zinc-blende Si0.5Ge0.5 [F-43m], vacancy-H pair (Vac_Si–H_i), an ordered alloy, charge -2, spin 1/2, about Cs symmetry, nucleus: Ge with 3 Si at 2.41 to 2.47 Å and 1 H at 2.69 Å, with the most spin, mean of 2 alike
functional: HSE06
remark: the isotropic part lacks core polarization
isotropic component of the germanium-73 hyperfine tensor: -200 MHz
⁷³Ge axial hyperfine parameter b (defined by A∥ = a + 2b): -8.82 MHz

rutile GeO2, Ge vacancy defect, charge -2, spin 1, about Ci symmetry, nucleus: Ge with 6 O at 1.87 to 1.94 Å, 3.27 Å from the atom with the most spin, mean of 2 alike
functional: DD-PBE0 on HSE06 geometries
remark: the isotropic part lacks core polarization
isotropic component of the germanium-73 hyperfine tensor: 0.68 MHz
⁷³Ge axial hyperfine parameter b (defined by A∥ = a + 2b): -0.04 MHz